formula	space group	case	theory	remark	result
Pd7Sn3	C2/m, #12	-	DFT-PBEsol	-	compression modulus 163 GPa
Nb3WMo4	P4/mmm, #123	-	MACE-MPA-0 (machine-learned potential)	-	compression modulus 280 GPa
PdAu4Ag	F-43m, #216	-	PBEsol+DMFT	-	largest persistent d-electron local moment in the paramagnet 0.014 Bohr magnetons; largest instantaneous d-shell moment m_inst 0.531 Bohr magnetons; quasiparticle mass enhancement 1.008
VPt2S4Te2	C2/m, #12	-	r2SCAN+D3(BJ)	-	heat of formation -0.50 eV/atom
ordered In0.25Al0.75As0.25Sb0.75	Amm2, #38	-	DFT-HSE06	-	lowest photon energy hν with α ≥ 10 μm⁻¹ 2.417 eV; R(589 nm) 33.70 %; RI at 589 nm 3.759; extinction coefficient at 589 nm 0.166; RI at 193 nm 1.065; extinction coefficient at 193 nm 2.569
WMnGaC	P-6m2	-	DFT-r2SCAN	-	magnetic moment per atom 0.58 μ_B/atom
CuNi3S4	P-43m	-	DFT-r2SCAN	without LO-TO splitting	highest Γ-point phonon frequency 320 cm^-1
HfZrPdS6	P1, #1	-1% biaxial strain in the (010) plane	r2SCAN+D3(BJ)	-	V/N 20.5 Å³ per atom
ordered Mg0.75Zn0.25S0.5Se0.5	P3m1, #156	-	vdW-DF	-	heat of formation -1.40 eV/atom
LaInS2	R-3m	-3% biaxial strain in the (0001) plane	DFT-PBEsol	-	direction-averaged hole mass mh (harmonic mean) 0.346 m0; strain energy per atom 11.50 meV/atom; ⟨σ∥⟩ (tension positive) -2.152 GPa
Sc3Ag3Te2Se4	C2/m, #12	+3.38% shear strain between [001] and [010]	DFT-HSE06	-	theoretical Eg (direct) 1.807 eV; strain energy per atom 0.913 meV/atom; shear component of the stress tensor 0.369 GPa
NbMo2PtSe8	P2/m, #10	-	r2SCAN+rVV10	-	mean distance between the niobium site and the 6 closest atoms 2.583 Å
ordered Nb3In0.25Al0.75	Pmmm, #47	-0.75% uniaxial strain along [010]	vdW-DF-C09	-	average DOS within approximately ±0.4 eV of the Fermi level 1.222 states/eV per atom
SnZnTe2	P3m1, #156	-	HSE06+D3(BJ)	-	heat of formation -0.23 eV/atom
Ba5Mn5O13	P4/m, #83	on the lattice of Sr5Mn5O13	DFT-r2SCAN	-	average nearest-neighbour interatomic distance 2.056 Å; mean distance between the Ba site and its first-shell neighbors 2.791 Å
Pt4MgGa5	Cm, #8	-1% uniaxial strain along [001]	DFT-r2SCAN	-	cell parameter a 12.93 Å; b-axis length 4.240 Å; cell parameter along the c axis 7.243 Å; calculated density 11.62 g cm⁻³; average nearest-neighbour interatomic distance 2.553 Å; smallest first-neighbour distance of platinum 2.508 Å